Q: What does transition-state theory on r2SCAN+rVV10 (no better than guessing on published processes) give for the initial uptake of tricarbonyl(trimethylenemethane)ruthenium after the inhibitor bis(dimethylamino)dimethylsilane (100 Pa; a full layer wherever it stays) on bare Mo(110) versus methylated amorphous SiO2 (a model of SiOCH), with 2.8 Si-CH3 and 1.4 OH per nm² (precursor at 10 Pa) (remark: this method missed its lab check on sticking probabilities; first steps on ideal surfaces, not a film's selectivity; one patch of a glass that a learned potential made; the limits are for a further step that takes 1 s or no time; the slab may have a lower form; this approach missed its lab check on selectivity; uptake on Mo(110) may be too high; uptake on SiOCH may be too high)?
A: The lower limit of the common logarithm of the Mo(110)-to-SiOCH uptake-rate ratio at 150 °C is 20.5 and the upper limit of log10 of the uptake rate on Mo(110) over that on SiOCH at 150 °C is 21.8.